Computed values

| crystal | symmetry | case | functional | N(E) within ~0.2 eV of E_F [states/eV per atom] | avg. Fermi velocity v_F [10⁵ m/s] | energy relative to the unstrained structure [meV per atom] | average in-plane normal stress (+ tensile, − compressive) [GPa] |
|---|---|---|---|---|---|---|---|
| NbS₂ (niobium disulfide) | R3̄m | (0001) in-plane biaxial strain of -1.5% | LDA | 0.501 | 5.101 | 5.482 | -3.088 |